Calculated properties

Crystal, Symmetry, Functional, Mean electron effective mass [electron masses]
BiSbO4, I41/a, r2SCAN, 0.73